1. rutile tin(IV) oxide in P4_2/mnm, substitutional phosphorus on the oxygen site, +3 charge state, P relaxes to an interstitial-like position next to the vacated site: PBEsol distance from P to O (the 2 nearest O among the neighbors of P and of its starting site) 1.65 Å, stretching force constant between P and O (the 2 nearest O among the neighbors of P and of its starting site) 17.9 eV/Å², distance from P to Sn (the nearest Sn among the neighbors of P and of its starting site) 2.41 Å, stretching force constant between P and Sn (the nearest Sn among the neighbors of P and of its starting site) 13.9 eV/Å², distance from P to Sn (the 2nd to 3rd nearest Sn among the neighbors of P and of its starting site) 3.10 Å, stretching force constant between P and Sn (the 2nd to 3rd nearest Sn among the neighbors of P and of its starting site) 1.6 eV/Å²